Ti(CH3CH(CH3)OH)N adsorbed on N/Ti-terminated TiN(100) was studied in rev-vdW-DF2, where its intramolecular Ti–N bond length of the adsorbed species equals 1.74 Å.